First-principles data

- orthorhombic BaPuO3: r²SCAN with the gap of HSE06, with independent particles optical constant k of the film at 365 nm 0.45, real part of the film's complex refractive index at 365 nm 2.44
- orthorhombic Zn2VO4 (Imma, #74): r²SCAN with the gap of HSE06, with independent particles optical constant k of the film at 365 nm 0.11, real part of the film's complex refractive index at 365 nm 2.33
- monoclinic Bi2MgMnO6 (P2_1/c, #14): r²SCAN with the gap of HSE06, with independent particles optical constant k of the film at 365 nm 0.60, real part of the film's complex refractive index at 365 nm 3.22
- monoclinic La6Ge2AsTe3 (C2/m, #12): r²SCAN+rVV10, with independent particles optical constant k of the film at 365 nm 1.42, real part of the film's complex refractive index at 365 nm 2.70
- orthorhombic ScOs3B4 (Cmcm, #63): r²SCAN, with independent particles optical constant k of the film at 365 nm 2.41, real part of the film's complex refractive index at 365 nm 3.95
- ScNiAl2 (Cmcm): r²SCAN, with independent particles optical constant k of the film at 365 nm 2.30, real part of the film's complex refractive index at 365 nm 2.40
- hexagonal Re2N (P6_3/mmc, #194): r²SCAN, with independent particles optical constant k of the film at 365 nm 2.45, real part of the film's complex refractive index at 365 nm 3.91
- GdBi (P4/mmm): r²SCAN, with independent particles optical constant k of the film at 365 nm 2.37, real part of the film's complex refractive index at 365 nm 2.75
- Nd2Pd3Pb5 (Cmc21): r²SCAN, with independent particles optical constant k of the film at 365 nm 2.77, real part of the film's complex refractive index at 365 nm 2.03
- Sc5Cu2In4 (Pbam): r²SCAN, with independent particles optical constant k of the film at 365 nm 2.29, real part of the film's complex refractive index at 365 nm 2.33
- tetragonal CaPd2Ge2 (I4/mmm, #139): r²SCAN, with independent particles optical constant k of the film at 365 nm 1.93, real part of the film's complex refractive index at 365 nm 2.05
- orthorhombic CuSe (Cmcm, #63): r²SCAN, with independent particles optical constant k of the film at 365 nm 0.65, real part of the film's complex refractive index at 365 nm 2.22
- tetragonal La2O (P4/mmm, #123): r²SCAN, with independent particles optical constant k of the film at 365 nm 2.07, real part of the film's complex refractive index at 365 nm 1.00
- Ra3Ga (P63/m): r²SCAN, with independent particles optical constant k of the film at 365 nm 2.38, real part of the film's complex refractive index at 365 nm 1.15
- karrooite (MgTi2O5): r²SCAN+U with the gap of HSE06, with independent particles optical constant k of the film at 365 nm 0.00, real part of the film's complex refractive index at 365 nm 2.28
- hexagonal UHTe (P-6m2, #187): r²SCAN, with independent particles optical constant k of the film at 365 nm 1.03, real part of the film's complex refractive index at 365 nm 3.64